[LAK on r²SCAN geometries] amorphous In-Ga-Zn oxide (In:Ga:Zn = 1:4:1), O atom (bonded to 1 In and 2 Ga; 3.75 Å from the defect) at interstitial H (charge -1; as H on metal; nearest metals Zn at 1.7 Å, Zn at 1.7 Å, Ga at 2.6 Å, Ga at 3.1 Å and In at 3.3 Å) (remark: such values missed their lab check; a learned potential made the glass; usually not the lowest form at this charge): ¹⁷O quadrupole coupling C_Q (eQV_zz/h) = 4.81 MHz
[LAK on r²SCAN geometries] non-crystalline Ga-Zn oxide of metal composition Ga:Zn = 1:2, O atom (bonded to 4 Zn; 3.79 Å from the defect) at an O vacancy (charge 0; the missing O was bonded to 1 Ga and 3 Zn; nearest metals Zn at 1.7 Å, Zn at 1.8 Å, Zn at 1.9 Å, Ga at 3.0 Å and Zn at 3.2 Å) (remark: such values missed their lab check; a learned potential made the glass; includes a lasting rearrangement of the glass): ¹⁷O quadrupole coupling C_Q (eQV_zz/h) = 2.31 MHz
[HSE06 on r²SCAN geometries] non-crystalline In-Zn oxide of metal composition In:Zn = 5:1, O atom (bonded to 3 In; 3.25 Å from the defect) at an O vacancy with one H 3.7 Å away (charge -1; as H on metal; the missing O was bonded to 3 In; the metals nearest to the vacant site are In at 1.9 Å, In at 2.0 Å, In at 2.4 Å, In at 2.7 Å and Zn at 4.0 Å) (remark: such values missed their lab check; a learned potential made the glass; the structure isn't a minimum in HSE06; it may ionize in a larger cell; metals trap two of the electrons, and in HSE06 such forms are almost never as stable as charge +1): ¹⁷O quadrupole coupling C_Q (eQV_zz/h) = 5.34 MHz
[r²SCAN] non-crystalline Ga-Zn oxide of metal composition Ga:Zn = 1:5, O atom (bonded to 4 Zn; 2.94 Å from the defect) at an O vacancy holding one H (charge +1; as H on metal; the missing O was bonded to 1 Ga and 2 Zn; nearest metals Zn at 1.7 Å, Zn at 1.8 Å, Ga at 2.9 Å, Zn at 3.0 Å and Zn at 3.5 Å) (remark: such values missed their lab check; a learned potential made the glass): ¹⁷O quadrupole coupling C_Q (eQV_zz/h) = -1.65 MHz, quadrupolar asymmetry = 0.77
[LAK on r²SCAN geometries] amorphous 2:1:3 indium-gallium-zinc oxide, O atom (bonded to 3 In and 1 Zn; 3.00 Å from the defect) at an O vacancy with one H 2.6 Å away (charge -1; as H on metal; the missing O was bonded to 3 In and 1 Zn; the metals nearest to the vacant site are In at 1.8 Å, Zn at 2.3 Å, In at 2.3 Å, In at 2.6 Å and Zn at 2.8 Å) (remark: such values missed their lab check; a learned potential made the glass; it may ionize in a larger cell; metals trap two of the electrons, and in HSE06 such forms are almost never as stable as charge +1): ¹⁷O quadrupole coupling C_Q (eQV_zz/h) = -2.48 MHz
[HSE06 on r²SCAN geometries] amorphous In-Ga oxide (In:Ga = 2:1), O atom (bonded to 2 In and 1 Ga; 2.59 Å from the defect) at an O vacancy holding one H (charge +1; as H on metal; the missing O was bonded to 2 In and 1 Ga; nearest metals Ga at 1.9 Å, In at 2.1 Å, In at 2.4 Å, Ga at 3.0 Å and In at 3.1 Å) (remark: such values missed their lab check; a learned potential made the glass): ¹⁷O quadrupole coupling C_Q (eQV_zz/h) = 3.09 MHz
[LAK on r²SCAN geometries] amorphous In-Ga-Zn oxide (In:Ga:Zn = 1:3:6), O atom (bonded to 1 In and 2 Ga; 3.75 Å from the defect) at interstitial H (charge +1; as a hydroxyl; nearest metals Zn at 2.4 Å, Zn at 2.4 Å, Zn at 2.6 Å, Ga at 2.8 Å and Zn at 2.8 Å) (remark: such values missed their lab check; a learned potential made the glass; includes a lasting rearrangement of the glass): ¹⁷O quadrupole coupling C_Q (eQV_zz/h) = 4.70 MHz
[HSE06 on r²SCAN geometries] non-crystalline In-Zn oxide of metal composition In:Zn = 1:2, O atom (bonded to 2 In and 2 Zn at 1.95 to 2.48 Å), defect-free, quenched sample 6 (remark: such values missed their lab check; a learned potential made the glass): ¹⁷O quadrupole coupling C_Q (eQV_zz/h) = 2.11 MHz
[HSE06 on r²SCAN geometries] amorphous 5:1:6 indium-gallium-zinc oxide, O atom (bonded to 2 In and 1 Ga; 3.18 Å from the defect) at an O vacancy with one H 3.2 Å away (charge -1; as H on metal; the missing O was bonded to 1 In, 1 Ga and 1 Zn; the metals nearest to the vacant site are In at 1.7 Å, In at 2.0 Å, In at 2.3 Å, Zn at 2.3 Å and Zn at 3.7 Å) (remark: such values missed their lab check; a learned potential made the glass; the structure isn't a minimum in HSE06; metals trap two of the electrons, and in HSE06 such forms are almost never as stable as charge +1): ¹⁷O quadrupole coupling C_Q (eQV_zz/h) = 3.98 MHz
[HSE06 on r²SCAN geometries] amorphous In-Ga-Zn oxide (In:Ga:Zn = 2:3:1), O atom (bonded to 1 In, 2 Ga and 1 Zn; 2.89 Å from the defect) at interstitial H (charge -1; as a hydroxyl; nearest metals Ga at 2.5 Å, In at 2.7 Å, Ga at 2.9 Å, In at 2.9 Å and Ga at 3.1 Å) (remark: such values missed their lab check; a learned potential made the glass; metals trap two of the electrons, and in HSE06 such forms are almost never as stable as charge +1): ¹⁷O quadrupole coupling C_Q (eQV_zz/h) = 4.22 MHz
[HSE06 on r²SCAN geometries] amorphous 1:1:2 indium-gallium-zinc oxide, O atom (bonded to 1 In, 1 Ga and 1 Zn; 2.95 Å from the defect) at an O vacancy (charge +2; the missing O was bonded to 2 In, 1 Ga and 1 Zn; nearest metals In at 2.3 Å, Zn at 2.5 Å, Ga at 2.8 Å, In at 2.8 Å and Ga at 3.0 Å) (remark: such values missed their lab check; a learned potential made the glass): ¹⁷O quadrupole coupling C_Q (eQV_zz/h) = 4.63 MHz
[HSE06 on r²SCAN geometries] amorphous 3:1:1 indium-gallium-zinc oxide, O atom (bonded to 1 In, 1 Ga and 2 Zn at 1.90 to 2.20 Å), defect-free, quenched sample 5 (remark: such values missed their lab check; a learned potential made the glass): ¹⁷O quadrupole coupling C_Q (eQV_zz/h) = -1.49 MHz